First-principles data

## K₂CuP₄O₁₂ (space group Cc, monoclinic)
r2SCAN+U results
site-resolved magnetic moment (Cu): 0.78 μB